DFT results

r²SCAN gives CsCO (space group I4/mmm) a ΔEf of -0.94 eV atom⁻¹. r²SCAN predicts that Ni3Cu2 (space group R-3m) has a ΔEf of 0.04 eV atom⁻¹. r2SCAN+rVV10 predicts that Cs2AgYI6 (space group Fm-3m) has a ΔEf of -1.44 eV atom⁻¹. r²SCAN predicts that URuSb2 (space group P4/nmm) has a ΔEf of -0.52 eV atom⁻¹. r²SCAN gives Ti4Ta2In3N3 (space group C2/c) a ΔEf of -1.00 eV atom⁻¹. r²SCAN gives Ag7Sb (space group Fm-3m) a ΔEf of 0.05 eV atom⁻¹. r²SCAN gives La2RhIrAs2O2 (space group P-4m2) a ΔEf of -2.11 eV atom⁻¹. r²SCAN gives ZrTiC2 (space group R-3m) a ΔEf of -0.93 eV atom⁻¹. r2SCAN+U gives La3AgMn4O12 (space group P2) a ΔEf of -2.58 eV atom⁻¹. r²SCAN gives SrCa3Au (space group P21/m) a ΔEf of -0.35 eV atom⁻¹. r2SCAN+rVV10 gives CsPbBrCl2 (space group P4/mbm) a ΔEf of -1.71 eV atom⁻¹. r²SCAN predicts that LaPaPt2Ge2 (space group P-3m1) has a ΔEf of -1.10 eV atom⁻¹. r2SCAN+rVV10 gives Rb4CeNp3S8 (space group R-3m) a ΔEf of -1.98 eV atom⁻¹. r²SCAN predicts that Y2Rh2Pd (space group P4/mbm) has a ΔEf of -0.78 eV atom⁻¹. r²SCAN predicts that Y2Mn3Al (space group R-3m) has a ΔEf of -0.23 eV atom⁻¹. r²SCAN gives BaPtAu3 (space group P63/mmc) a ΔEf of -0.53 eV atom⁻¹. r²SCAN gives Cr5Te2Se6 (space group C2/m) a ΔEf of -0.69 eV atom⁻¹. r²SCAN predicts that Sr3ReO6 (space group P21/c) has a ΔEf of -2.68 eV atom⁻¹. r2SCAN+rVV10 predicts that SrY5Se6 (space group C2/m) has a ΔEf of -2.08 eV atom⁻¹. r2SCAN+rVV10 gives Na3MnNp2Se6 (space group C2/m) a ΔEf of -1.51 eV atom⁻¹. r2SCAN+U gives CaCrO2Br (space group C2/m) a ΔEf of -2.50 eV atom⁻¹. r²SCAN gives NiIrCu2 (space group P4mm) a ΔEf of 0.07 eV atom⁻¹. r²SCAN gives Ba3NpP2N6 (space group P-3m1) a ΔEf of -1.14 eV atom⁻¹. r²SCAN predicts that TmPdZn (space group Pnma) has a ΔEf of -0.82 eV atom⁻¹.